Calculated properties

Formula  Space group  Case  Functional  Remark  Result
acetic acid molecule adsorbed on the bare (110) surface of GaSb  -  coverage 0.63 × 10¹⁴ cm⁻², molecular state  r²SCAN+rVV10  -  substrate deformation energy E$_{def}$,sub 0.12 eV; adsorbate preparation energy 0.11 eV; E$_{int}$ between the deformed adsorbate and surface -1.21 eV; non-local van der Waals contribution to the adsorption energy -0.23 eV
the reaction MoO2(acac)2* → MoO2(CH3C(O)CHC(CH2)O)(acac)* + H* on Mo(321) precovered with 16.2 B per nm²  -  1.67 nm² cell, acac: acetylacetonate  optB88-vdW//rev-vdW-DF2  the same calculation in rev-vdW-DF2 missed its lab check on clean surfaces' barriers; the clean surface was searched harder than the layer; it binds differently on the clean surface  coverage-induced shift of the transition-state energy from its clean-surface value, both relative to the gas phase 2.87 eV
a bilayer of GaSe-type GaInS2 (S-In-Ga-S from the bottom) on PtSe2 sliding from AbC AbbA to AbC BccB stacking  -  sites lettered from the bottom, anions in capitals, strained to a common lattice  DFT (LDA)  not checked against measurements  peak interlayer shear stress (out of AbC AbbA stacking) 507 MPa
a-In–Ga–Zn–O with cation ratio In:Ga:Zn = 1:1:2  -  O atom (neighbours Ga at 1.86 Å (which has 4 O), Zn at 1.95 Å (4 O), Zn at 1.97 Å (4 O), Zn at 2.00 Å (4 O)), no defects, quench #7, broadening = 1 eV, energy calibrated to expt. ZnO peak  r²SCAN with half a core hole  such values missed their lab check; a learned potential made the glass  rising-edge energy at 0.25 Mb in the O K-edge absorption spectrum 533.07 eV; centre of gravity of the oxygen K-edge X-ray absorption spectrum over 528–548 eV 539.61 eV; O K-edge NEXAFS peak position (1st of 3) 535.9 eV; energy of the 2nd of 3 peaks in the O K-edge XANES 538.1 eV; photon energy at the 3rd of 3 O K-edge absorption maxima 543.9 eV
monoclinic HfO2  P21/c  N on O's site next to Ta on Hf's site, on the O site with 4 Hf neighbours at a mean 2.20 Å, net spin 1 μB at charge -1 and 2 μB at charge -2  DFT-HSE06  the pair isn't bound at some charges; such values missed their lab check  structural relaxation energy of the q = -1 state from the atomic positions of the q = -2 state 0.76 eV; dimensionless Huang–Rhys coupling constant S for the defect relaxing in charge state -1 from its charge -2 geometry 14; ħω_eff, charge state q = -1, along the -1/-2 configuration coordinate 47 meV; structural relaxation energy of the q = -2 state from the atomic positions of the q = -1 state 0.67 eV; dimensionless Huang–Rhys coupling constant S for the defect relaxing in charge state -2 from its charge -1 geometry 12; ħω_eff, charge state q = -2, along the -1/-2 configuration coordinate 43 meV
CoSi  No. 198  bromine trapped by the cobalt vacancy, bromine with 7 Si and 6 Co in its coordination shell  DFT-r2SCAN  -  minimum Br-Si distance 2.41 Å; minimum Br-Co distance 2.52 Å; Br offset from the closest perfect-lattice Co position (a vacancy) 0.53 Å
rock-salt TiN  No. 225  diffusion of the Ni$_{Ti}$-V$_{Ti}$ complex, path: the lowest for long-range travel  RPBE  not checked against measurements  E$_{m}$ 2.33 eV; migration volume (positive if pressure raises the barrier) 5.3 Å^3; strain derivative of the migration barrier for biaxial strain in the (001) plane (tensile positive), minimum over orientations -190 meV/%; strain derivative of the migration barrier for biaxial strain in the (001) plane (tensile positive), maximum over orientations -101 meV/%; minimum strain derivative of the migration barrier over orientations, uniaxial stress along [100] (tensile strain positive) -82 meV/%; maximum strain derivative of the migration barrier over orientations, uniaxial stress along [100] (tensile strain positive) -10 meV/%
clean Ge(100)-p(2×2) surface with asymmetric dimers  -  C atom (in C6H18N3Zr; bonded to 3 H and N; C-N 1.47 Å) of the adsorbed product of the step Zr(NMe2)4 → Zr(NMe2)3* + NMe2*, 0.78 nm⁻² coverage  PBEsol ΔSCF on r²SCAN+rVV10 geometries  not checked against measurements; the product may have lower forms  carbon 1s core-level binding-energy shift relative to gas-phase TDMAZ C bonded to 3 H and N, averaged over 8 atoms -0.11 eV
As dangling bond (backed by one Al, one Ga and one In) with added NH2 near the interface of Al2O3 on As-terminated In0.5Ga0.5As(001)  -  depth 1.1 Å in the In$_{0.5}$Ga$_{0.5}$As, upper As-terminated (001) face against Al$_{2}$O$_{3}$, interface 1  DFT-r2SCAN  one site in one model; shallow levels aren't counted; a lower structure may be missing; the passivant also bonds to other atoms  charge state stable throughout the band gap of In$_{0.5}$Ga$_{0.5}$As 0.00 e
CF2 adsorbed on Co(0001), with a full layer of H in fcc hollows  -  coverage 1.19 per nm², intact  r²SCAN+rVV10  not checked against measurements; at best metastable, as a reacted form is lower in r2SCAN+rVV10  adsorption energy, negative when adsorption is favourable -1.40 eV
In-Zn-O in the amorphous phase (In:Zn at. ratio 2:1)  -  Zn atom (bonded to 4 O at 1.90 to 2.02 Å) (the higher in coupling of 2 such), defect-free, melt-quenched sample 8  r²SCAN with semicore states  such values missed their lab check; a learned potential made the glass  ⁶⁷Zn quadrupole coupling constant (C_Q) 20.6 MHz
beta-Si3N4  P63/m  P on Si's site next to P on Si's site, net spin 1 μB at charge -1 and 0 μB at charge -2  DD-r²SCAN + one-dimensional multiphonon theory with HSE06 coupling  it has rearranged away from the named sites; one charge is never the lowest (negative U); such values missed their lab check badly, and real capture can be far faster  electron trapping cross-section at 300 K, direct multiphonon mechanism, trap charge -1 before capture 6e-20 cm²